[r²SCAN+D3(BJ)] ordered In₀.₅Ga₀.₅P (P4̄m2, #115), Te substituting for P (next to 4 In), 1 in 12 (remark: doubtful: it includes the strain energy of another functional's geometry): ΔE_sub = 1.38 eV